Simulation summary

| compound | symmetry | case | theory | lattice parameter a [angstrom] | lattice parameter c [angstrom] | mass density [g/cm³] | mean nearest-neighbour distance [angstrom] | shortest bond length from C to its first coordination sphere [angstrom] | longest center-to-vertex distance in the C coordination polyhedron [angstrom] |
|---|---|---|---|---|---|---|---|---|---|
| ordered Sn$_{1.5}$Ge$_{0.5}$C | #156 | at 2 GPa | r²SCAN+rVV10 | 3.559 | 21.22 | 6.459 | 2.302 | 2.170 | 2.186 |